DFT-r2SCAN run on Li2AgHgF6 (P1) finished: formation enthalpy = -2.10 eV atom⁻¹